Simulation summary

Ge3TiO8 (C2/m) / r²SCAN / density: 5.655 g cm⁻³ / mean nearest-neighbour distance: 1.892 Å / unit-cell parameter a: 8.915 Å / lattice parameter b: 5.815 Å / c-axis length: 4.461 Å / conventional unit-cell parameter β: 90.24 degrees